Simulation summary

According to transition-state theory on HSE06-D3(BJ)//r²SCAN+rVV10, the reaction O-H* + MoCl5 → O-MoCl4* + HCl at a full inhibitor layer of ethanol (bound by EtOH + OH* → C2H5O* + H2O; 3.4 per nm²) on amorphous SiO2 with 4.1 OH/nm² (1.45 nm² surface unit cell, gas-phase pressure of 10 Pa) (remark: not checked against measurements; one patch of a glass that a learned potential made; the slab has a lower form; with estimated vibrations) has a log10 of the rate constant of the reaction from the adsorbed state in s⁻¹ (400 °C) of -2.4.

According to PW6B95-D3(BJ)//ωB97X-D3(BJ), the gas-phase reaction WF6 + Si(OSiH3)3 → WF5 + SiF(OSiH3)3 (second reactant: a molecular model of an E′ centre, which is a threefold Si with an unpaired electron; surface modeled: silica) (remark: not checked against measurements; strong spin-orbit coupling is left out) has a reaction enthalpy at 298 K of -185.6 kJ/mol.

At the scalar-relativistic ωB97M-V level, an isolated neutral Li–Pb atom pair (head-on impact, CM-frame energies, lowest electronic state obtained) (remark: not checked against measurements; lacks spin-orbit coupling, which matters here) shows a distance of closest approach (at 1 eV) of 1.832 Å, a distance of closest approach (at 3 eV) of 1.666 Å, a distance of closest approach (at 10 eV) of 1.368 Å, a distance of closest approach (at 30 eV) of 1.082 Å and a distance of closest approach (at 100 eV) of 0.800 Å.

According to PBEsol, rutile-phase TiO2 with 3 substitutional Ge on the Ti sublattice per 8-formula-unit supercell (one quasi-random cell, stress-free, space group C2/m, the ideal rutile cell's axes a ≤ b, single domain at 0 K and fixed strain) (remark: the same calculation in r2SCAN+rVV10 missed its lab check; undoped rutile TiO2 comes out much too soft) has a mean static permittivity of 55.3, a static permittivity along a of 59.7, a static permittivity along b of 59.7 and a static permittivity along c of 46.4.

According to HSE06, interstitial hydrogen in amorphous indium zinc oxide (In:Zn = 1:3) (28 sites able to capture electrons sampled, E_F − E_CBM = 0) (remark: a learned potential made the glass) has a share of sites whose stable charge is +1 of 100 %.

According to HSE06 on r²SCAN geometries, a Ga atom (bonded to 4 O; 3.56 Å from the defect) at an O vacancy holding one H (charge -1; as H on metal; the missing O was bonded to 3 Ga; nearest metals Ga at 1.4 Å, Ga at 1.6 Å, Ga at 2.2 Å, Ga at 3.4 Å and Zn at 3.4 Å) in amorphous gallium-zinc oxide (2:1 Ga:Zn) (remark: such values missed their lab check; a learned potential made the glass; metals trap two of the electrons, and in HSE06 such forms are almost never as stable as charge +1) has a quadrupole coupling C_Q of ⁷¹Ga of -9.3 MHz.

According to HISS, substitutional C on the Si site with added H near the SiO2/4H-SiC{0001} interface (0.8 Å deep in 4H-SiC, interface 1, Si-face (0001) 4H-SiC/SiO2) (remark: one site in one model; a metastable level in HSE06; the passivant doesn't stay bonded at the defect; includes a wider rearrangement of the stack; its depth differs with its charge; the same calculation in HSE06 missed its lab check) has a transition level above valence band of 4H-SiC (+3/+2) of 0.98 eV.

At the PBEsol ΔSCF on r²SCAN+rVV10 geometries level, a surface O atom (bonded to Ga and Zn, and to Al of the adsorbate; 1.1 Å below the adsorbate-free surface's top heavy atom) beside reacted AlEt3 (split into C4H10Al (on O) and C2H5 (on Ga)) on bare non-crystalline InGaZnO4 (surface coverage 0.86 nm⁻²) (remark: its lab check passed, but had no case like this; one small patch, and a learned potential made the glass; other products may be lower) shows a core-level O 1s binding energy (from the vacuum level of the adsorbate-free surface, calibrated to one measured line) of 535.98 eV and a core-level O 1s binding-energy shift (relative to the substrate's own line) of -0.10 eV.